MgTi4S8 [C2/m] by DFT-r2SCAN => occupation n_3d per Ti atom 2.7, centroid of the occupied Ti 3d PDOS (E_F = 0) -3.54 eV, occupation n_3p per S atom 4.7, centroid of the occupied S 3p PDOS (E_F = 0) -3.77 eV
Cs2BaTlSb2 [Pmc21] by r²SCAN+rVV10 => orbital-resolved DOS at E_F for Ba 5d (eV⁻¹ per Ba atom) 0.12, orbital-resolved DOS at E_F for Tl 6s (eV⁻¹ per Tl atom) 0.23, orbital-resolved DOS at E_F for Tl 6p (eV⁻¹ per Tl atom) 0.12, orbital-resolved DOS at E_F for Sb 5s (eV⁻¹ per Sb atom) 0.019, orbital-resolved DOS at E_F for Sb 5p (eV⁻¹ per Sb atom) 0.32
Ni2PtGe [I4/mcm] by DFT-r2SCAN => volume 13 Å3/atom
NbVNi2 [P4/mmm] by DFT-r2SCAN => volume-specific absorption cross-section σ_abs/V of a small sphere in H₂O (400–700 nm) 13 μm²/μm³, volume-specific absorption cross-section σ_abs/V of a small sphere in H₂O (700–1350 nm) 3.5 μm²/μm³